Experimentally, MnZrF6 (Fm-3m) has a density of 3.177 g/cm³ (cubic, ordered ReO3 type, X-ray density). When cubic MnZrF6 in Fm-3m is calculated with r2SCAN, the crystal density is 3.10 g/cm3, the energy relative to competing phases is 18 meV per atom and the atomisation energy per atom is 5.38 eV/atom. We ran r2SCAN on orthorhombic Ni2FeSe2 in No. 72 and found that its crystal density is 7.27 g/cm3, its atomisation energy per atom is 3.94 eV/atom and its D(E_F) is 0.426 per eV per atom. We ran PBE on hexagonal Mg2Co3Cu in No. 194 and found that its crystal density is 5.88 g/cm3, its energy relative to competing phases is 46 meV per atom, its atomisation energy per atom is 3.61 eV/atom and its D(E_F) is 0.89 per eV per atom. When tetragonal LuReOsSi2 in No. 119 is calculated with r2SCAN, the crystal density is 12.20 g/cm3, the atomisation energy per atom is 6.38 eV/atom and the D(E_F) is 0.64 per eV per atom. We ran r2SCAN on K2C2O5 in C2 and found that its crystal density is 2.35 g/cm3, its energy relative to competing phases is 11 meV per atom and its atomisation energy per atom is 5.20 eV/atom. When monoclinic magnesium indium selenide in No. 11 is calculated with r2SCAN+rVV10, the crystal density is 4.93 g/cm3, the energy relative to competing phases is 25 meV per atom and the atomisation energy per atom is 3.45 eV/atom. When tetragonal ordered RbNa0.5Li0.5Te in No. 115 is calculated with r2SCAN+rVV10, the crystal density is 3.67 g/cm3, the energy relative to competing phases is 17 meV per atom and the atomisation energy per atom is 2.78 eV/atom. When cubic Eu2RuH6 in No. 225 is calculated with r2SCAN, the crystal density is 6.55 g/cm3, the energy relative to competing phases is -222 meV per atom and the atomisation energy per atom is 3.42 eV/atom.